Computed values

Compound  Theory  Remark  Effective work function [eV]
Ga3Pt on amorphous Al2O3  r2SCAN  a learned potential made the glass; this method failed a lab check: effective work function on HfO₂  3.90